Simulation summary

| Crystal | Space group | Functional | Average Cu-site bond length (5 nearest neighbors) [Å] |
|---|---|---|---|
| CuBS2 | P2_1 | GGA-PBEsol | 2.292 |